Computed values

Calculations on gaseous AlH2(hmds) (name: (bis(trimethylsilyl)amido)dihydridoaluminium) with ωB97M-V//ωB97X-D3(BJ) (remark: not checked against measurements) yield an adiabatic ionisation potential (AIP) of 8.16 eV, an adiabatic electron affinity of 0.20 eV and an anion vertical detachment energy of 1.15 eV.
Calculations on the reaction Al(CH3)2ClI* → Al(CH3)ClI* + CH3* on Al-terminated Al3Ti(110) with optB88-vdW//rev-vdW-DF2 (remark: the same calculation in rev-vdW-DF2 missed its lab check; further bonds break past the saddle) yield an activation energy from the adsorbed reactant of 1.08 eV.